DFT results

Within r2SCAN+rVV10, BaPtN (space group Cmcm, #63) (remark: the magnetic order is undecided) is found to have a largest local moment of 0.15 Bohr magnetons, a magnetization of 0.05 T, a spin polarization ratio at the Fermi energy (absolute value) of 3 % and an energy by which FM order is favored over the best competing order of 3 meV per magnetic atom.
CaY2H4 (space group P-3m1, #164) was studied in r²SCAN, where its largest local moment equals 0.14 Bohr magnetons, its magnetization equals 0.18 T, its spin polarization ratio at the Fermi energy (absolute value) equals 23 % and its energy by which FM order is favored over the best competing order equals 125 meV per magnetic atom.